Calculated properties

Within PBEsol, K2PbSnO3 (space group P21) is found to have a mass density of 4.92 g cm⁻³.